{"formula": "AlGaInP3", "sg": "Pm", "case": "point defect Sb_Ga (site 1 of 2), 1 in 4", "xc": "HSE06 hybrid DFT", "calculated maximum gap around the Fermi energy [eV]": 0.307}